DFT results

TaNb<sub>2</sub>Ag<sub>6</sub>In<sub>3</sub> (space group Cmmm, orthorhombic) by hybrid DFT (HSE06) => ΔE<sub>f</sub> 0.2 eV/atom